Simulation summary

Formula  Space group  Case  Theory  Remark  Result
CdCl2-type NiI₂  R3̄m  sheet, 1-layer slab  rev-vdW-DF2  not the ground state  CBM depth below vacuum 5.12 eV
Ag  -  (111) film, about 12 Å thick  DFT (PBEsol)  -  lattice constant a 2.867 Å; mean nearest-neighbour distance 2.867 Å; distance between the outermost atomic planes 9.376 Å
Ti₃Co₃Ge₂Si  P6̄  -  DFT (PBEsol)  -  electronic density of states near the Fermi level (within about 0.4 eV) 0.751 states/eV per atom
(110)-oriented InSn surface  P4/mmm  11.7 Å thick layer  DFT (PBEsol)  -  E_vac − EF 4.07 eV
(112̄0)-oriented RuCoSi₂Sb₂ surface  R3m  6.2 Å thick layer  DFT (PBEsol)  -  mean nearest-neighbour distance 2.391 Å; distance between the top and bottom atomic planes of the slab 5.407 Å; minimum distance between any two atoms 2.208 Å
Ga₃AlB₂P₆  Cm  -  r2SCAN meta-GGA  -  reciprocal of the direction-averaged inverse hole effective mass 0.271 mₑ; Voigt–Reuss–Hill shear modulus 74.08 GPa; E_Hill 179.9 GPa; ω_max(Γ) of the simulation cell 664.3 cm-1
(112̄0)-oriented GaAlSb₂ surface  R3m  8.7 Å thick layer  revPBE+D3(BJ)  -  valence band maximum below the vacuum level 4.47 eV
(101̄0)-oriented MgAl surface  R3̄m  5.3 Å thick layer  DFT (PBE)  -  surface energy γ 0.71 J m-2
CaAlBSnO6  R3  -  DFT (PBEsol)  -  ω_max(Γ) of the simulation cell 1084 cm-1
(110)-oriented SnS₂ surface  I4̄2d  7.6 Å thick layer  DFT-LDA  -  surface energy γ 0.71 J m-2
(110)-oriented TiVMnFe surface  P4mm  6.1 Å thick layer  DFT (PBEsol)  doubtful  mean nearest-neighbour distance 2.396 Å; distance between the top and bottom atomic planes of the slab 4.299 Å; minimum distance between any two atoms 2.337 Å
SnGe  P6₃mc  substitutional P on the Ge site (P_Ge), 25% P substitution  r2SCAN meta-GGA  -  lattice constant a 4.385 Å; unit-cell edge length c 6.851 Å; mean distance between the dopant and its 4 nearest neighbours 2.605 Å; ΔV_atom/V_atom -0.887 %
(112̄0)-oriented Ni₂SSe surface  P6̄m2  7.0 Å thick layer  DFT (PBEsol)  -  mean nearest-neighbour distance 2.225 Å; distance between the top and bottom atomic planes of the slab 6.979 Å; minimum distance between any two atoms 2.180 Å
Cs₂HF  R3̄m  -  PBEsol+D3(BJ)  doubtful: it includes the strain energy of another functional's geometry  formation enthalpy -1.49 eV atom⁻¹
W₂Mo₅  -  (0001) film, ≈13-Å-thick layer, film plane {111} in the underlying cubic frame, outermost Mo exchanged for Nb  DFT (PBEsol)  -  E_vac − EF 3.55 eV
Nb₃WSi₈  Immm  neutral vacancy on the Nb sublattice (V_Nb) (site 2 of 2), pure-element reservoirs, 36-atom supercell  DFT (PBE)  -  formation energy E_f 4.81 eV